Computed values

[r²SCAN with spin-orbit coupling] SnHg2SiP4 [I-4]: valley splitting of the valence edge in r2SCAN = 0.000 meV
[r²SCAN with spin-orbit coupling] zinc-blende CdS: valley splitting of the valence edge in r2SCAN = 0.000 meV